ilmenite-type MgSnO3 in R-3
functional: DD-RSH-CAM with spin-orbit coupling
calculated energy band gap: 6.03 eV
expt.: MgSnO3 (phase not stated): optical gap = 3.38 eV (film, direct allowed, spray-deposited from 1:1 Mg:Sn solution, annealed at 500 C, Tauc plot)